## clean W(110), inhibitor layer of (tert-butyl)(dimethylamino)dimethylsilane (bound by SiMe2(tBu)(NMe2) → SiC8H20N* + ½ H2), 1.48 nm² surface unit cell, packing density 0.7 molecules/nm²
r²SCAN+rVV10 results
remark: its electronic state is in doubt
average length of the Si–W bonds anchoring the molecules to the surface: 3.16 Å
average length of the C–W bonds anchoring the molecules to the surface: 2.36 Å
average length of the N–W bonds anchoring the molecules to the surface: 2.40 Å
Bader charge of the largest adsorbed moiety of a molecule, averaged over the molecules: -0.61 e
dipole moment change per cell with respect to the uninhibited surface (positive end outward = positive): 0.96 e Å